Computed values

low-density a-InGaZnO4 model with ρ = 4.75 g·cm⁻³, O atom (bonded to 1 In, 1 Ga and 1 Zn; 3.01 Å from the defect) at an O vacancy (charge 0; the missing O was bonded to 1 In, 1 Ga and 1 Zn; nearest metals Ga at 1.5 Å, In at 1.9 Å, Zn at 2.2 Å, Ga at 3.3 Å and Ga at 3.4 Å)
functional: HSE06 on r2SCAN geometries
remark: such values missed their lab check; a learned potential made the glass
¹⁷O quadrupolar coupling constant C_Q: 4.99 MHz

amorphous TiO2 surface bearing 4.1 OH groups per nm², tetrakis(dimethylamido)hafnium adsorbed on a full inhibitor layer of aniline (bound by aniline + OH* → C6H6N* + H2O; 2.7 per nm²), slab cell with a surface area of 1.46 nm²
functional: r2SCAN+rVV10
remark: one patch of a glass that a learned potential made
shortest Hf–O distance between the molecule and the surface (Hf in the molecule, O in the surface): 2.24 Å
shortest N–Ti distance between the molecule and the surface (N in the molecule, Ti in the surface): 2.11 Å
vertical position of the precursor's Hf atom relative to the topmost non-hydrogen atom of the unperturbed layer, positive above: -1.8 Å
q_Bader of the adsorbed molecule: 0.21 e

gaseous Mg(OMe)2, name: dimethoxomagnesium
functional: PBE0-D3(BJ)//ωB97X-D3(BJ)
remark: not checked against measurements
VIE: 8.92 eV
AIE: 8.91 eV
adiabatic electron affinity: 0.49 eV
anion vertical electron detachment energy (VEDE): 1.30 eV

clean Cu(111), ordered monolayer of the thiol C6HF5S (R-SH → RS* + ½ H2, R = pentafluorophenyl), 1-molecule cell, 2.6 molecules/nm²
functional: BEEF-vdW on rev-vdW-DF2 geometries
remark: not checked against measurements; without the metal adatoms that real thiolates bind
ΔE_rxn per molecule (vs uncoated surface + gas, negative if favourable): -0.96 eV